Simulation summary

Within PBEsol ΔSCF on r²SCAN+rVV10 geometries, a Hf atom (in C8H19HfO3; bonded to 3 O, and to 2 O of the surface) of the adsorbed product of the step O-Hf(OtBu)3* + H2O → O-Hf(OH)(OtBu)2* + tBuOH (earlier: Hf(OtBu)4 binds at O-H and loses OtBu as tBuOH) on hydroxylated monoclinic HfO2(-111), with 2.3 terminal OH and 2.3 bridging OH per nm² (coverage 0.76 per nm²) (remark: its lab check passed, but had no case like this; the product may have lower forms; less sure for a transition metal in a compound) is found to have a Hf 4f7/2 binding energy shift relative to the substrate peak of 0.05 eV.